Calculated properties

compound, symmetry, system, theory, result
cubic AgRh7, "Fm-3m, cubic", "(001) biaxial strain, ε = -1.2%", GFN1-xTB (tight binding), energy difference ΔE with respect to the unstrained lattice 3.119 meV/atom; avg. in-plane stress (+ = tension) -3.032 GPa
BaCu2Se2, Pnma, -1.2% biaxial strain in the (001) plane, MACE-MPA-0 (machine-learned potential), energy difference ΔE with respect to the unstrained lattice 1.854 meV/atom; avg. in-plane stress (+ = tension) -1.127 GPa
triclinic Ag6Au2Mn, "P-1, triclinic", -2% strain applied along the [100] axis, SevenNet-l3i5 (machine-learned potential), "energy difference ΔE with respect to the unstrained lattice 0.612 meV/atom; uniaxial stress (+ tensile, − compressive) -0.527 GPa"
L12 Co3V, -, "(001) biaxial strain, ε_∥ = +2.4%, ε_⊥ = 0", PET-OMat-S (machine-learned potential), energy difference ΔE with respect to the unstrained lattice 16.66 meV/atom; avg. in-plane stress (+ = tension) 9.452 GPa
tetragonal Cu2IrMo4Rh, "P4/mmm, tetragonal", "(001) biaxial strain, ε_∥ = -4.5%, ε_⊥ = 0", PET-MAD-S 1.6 (machine-learned potential), energy difference ΔE with respect to the unstrained lattice 110.4 meV/atom; avg. in-plane stress (+ = tension) -31.70 GPa
monoclinic Ba2InTe4, "P21/m, monoclinic", "(001) biaxial strain, ε = +1%", PET-OMAD-S (machine-learned potential), energy difference ΔE with respect to the unstrained lattice 0.976 meV/atom; avg. in-plane stress (+ = tension) 0.423 GPa
Sc2GaF9, P-3m1, -1.2% uniaxial strain along [0001], PET-MAD-S 1.6+D3(BJ) (machine-learned potential), "energy difference ΔE with respect to the unstrained lattice 0.434 meV/atom; uniaxial stress (+ tensile, − compressive) -0.738 GPa"
orthorhombic Co3NiSi8, "Cmmm, orthorhombic", "(001) biaxial strain, ε = -1.6%", GFN1-xTB (tight binding), energy difference ΔE with respect to the unstrained lattice 4.382 meV/atom; avg. in-plane stress (+ = tension) -3.606 GPa
monoclinic ordered Si1.5Ge0.5C3, "Cm, monoclinic", +1.2% strain applied along the [100] axis, SevenNet-0 (machine-learned potential), "energy difference ΔE with respect to the unstrained lattice 1.318 meV/atom; uniaxial stress (+ tensile, − compressive) 3.639 GPa"
tetragonal potassium oxopentachloromolybdate(V), "I4mm, tetragonal", "-3% [100] uniaxial strain, lateral dimensions fixed", SevenNet-l3i5+D3(BJ) (machine-learned potential), "energy difference ΔE with respect to the unstrained lattice 2.314 meV/atom; uniaxial stress (+ tensile, − compressive) -1.023 GPa"
tetragonal ordered Sn0.125Ge0.125Si0.75, "I-4, tetragonal", "(100) biaxial strain, ε = +2.4%", MACE-MPA-0 (machine-learned potential), energy difference ΔE with respect to the unstrained lattice 9.631 meV/atom; avg. in-plane stress (+ = tension) 2.765 GPa
pyrochlore Lu2O7Pt2, -, "(111) biaxial strain, ε_∥ = -3.6%, ε_⊥ = 0", PET-OMAD-S (machine-learned potential), energy difference ΔE with respect to the unstrained lattice 52.70 meV/atom; avg. in-plane stress (+ = tension) -20.30 GPa